{"formula": "In0.25Al0.5Ga0.25N/In0.125Al0.75Ga0.125N heterostructure on GaN(0001)", "xc": "HSE06 + SOC", "conduction band offset of the second layer with respect to the first layer [eV]": 0.667, "computed energy gap of the first layer [eV]": 2.932, "computed energy gap of the second layer [eV]": 4.084}
{"formula": "hexagonal TaSi2(0001)/cubic CaO(100) interface", "xc": "r²SCAN+rVV10 with HSE06 band edges", "remark": "this method failed a lab check: a barrier's change between two metals on one substrate", "n-type Schottky barrier height [eV]": 1.43, "p-type Schottky barrier height [eV]": 3.88}
{"formula": "Fm-3m VH2(111) on C2/c Y2MoO6(110)", "xc": "r²SCAN+rVV10 with HSE06 band edges", "remark": "this method failed a lab check: a barrier's change between two metals on one substrate", "n-type Schottky barrier height [eV]": 0.35, "p-type Schottky barrier height [eV]": 2.98}
{"formula": "Au(111)/pseudobrookite-structured Ta3N5(110) interface", "xc": "r²SCAN+rVV10 with HSE06 band edges", "n-type Schottky barrier height [eV]": 0.63}
{"formula": "La3Hf electrode on a-SiO2", "xc": "r²SCAN with HSE06 band edges", "remark": "a learned potential made the glass; doubtful", "p-type Schottky barrier height [eV]": 6.059}
{"formula": "rhombohedral Bi2Te2Se(0001)/cubic LaAlO3(110)", "xc": "r²SCAN+rVV10 with HSE06 band edges", "valence band offset of the film with respect to the substrate [eV]": 2.02}
{"formula": "rhombohedral Pt2Te3(0001)/cubic RuGe(100) interface", "xc": "r²SCAN+rVV10 with HSE06 band edges", "remark": "this method failed a lab check: a barrier's change between two metals on one substrate", "n-type Schottky barrier height [eV]": 0.35, "p-type Schottky barrier height [eV]": 0.20}
{"formula": "Fd-3m Si(110) on F-43m BeTe(110)", "xc": "HSE", "valence band offset of the film with respect to the substrate [eV]": 0.18}
{"formula": "film of a-Sm0.9Ti0.1O1.55 on Si", "xc": "dielectric-dependent PBE0", "remark": "a learned potential made the glass; this method failed its lab check; 4f levels left out", "computed insulator band gap [eV]": 5.410}
{"formula": "K(110)/ZrO2(210) (polar orthorhombic hafnia type) interface", "xc": "r²SCAN+rVV10", "remark": "this method failed a lab check: a work of adhesion's change between two substrates", "interfacial cleavage energy [J m-2]": 0.76, "work of adhesion (limited to the metal's work of cohesion) [J m-2]": 0.26, "contact angle θ [°]": 0}
{"formula": "cubic CuI(110)/B3 AlSb(110)", "xc": "r²SCAN+rVV10 with dielectric-dependent hybrid r²SCAN band edges", "remark": "not checked against measurements", "valence band offset of the film with respect to the substrate [eV]": -0.67, "conduction band offset of the film with respect to the substrate [eV]": 0.59}
{"formula": "Bi_Ge or Bi_Si at the Si0.5Ge0.5/Si(111) interface", "case": "1.95×10¹⁴ atoms/cm²", "xc": "HSE", "remark": "the alloy is an ordered stand-in", "ΔE vs. main interface site (Si site, Si interior) [eV]": 0.01, "ΔE vs. main interface site (Si site, atomic layer 1 of Si) [eV]": 0.00, "energy change on moving the impurity from the main interface site to the Ge site in the bulk of Si0.5Ge0.5 [eV]": 0.07}
{"formula": "Pd(001)/GaAs(001) interface with Mg on the Ga site", "case": "1.56×10¹⁴ atoms/cm²", "xc": "r²SCAN", "remark": "the Fermi level reaches a band edge; an idealized interface; this method failed its lab check on Si and Ge", "electron Schottky barrier height shift, doped minus undoped [eV]": 0.37}
{"formula": "NaCl-type PaN(100)/t-HfO2(001) interface", "xc": "r²SCAN+rVV10 with HSE06 band edges", "remark": "this method failed a lab check: a barrier's change between two metals on one substrate", "n-type Schottky barrier height [eV]": 0.52, "p-type Schottky barrier height [eV]": 5.78}
{"formula": "amorphous Ba0.7Al0.3O1.15 on GaN", "xc": "dielectric-dependent PBE0", "remark": "a learned potential made the glass", "computed insulator band gap [eV]": 4.726}
{"formula": "rhombohedral MgTiO3(01-12) on a monoclinic HfZrO4(10-2) [ferroelectric hafnia (210)] substrate", "xc": "r²SCAN+rVV10", "work of separation (WoS) [J m-2]": 1.95, "minimum distance across the interface d_min [Å]": 1.87, "interfacial dipole shift [eV]": -0.26}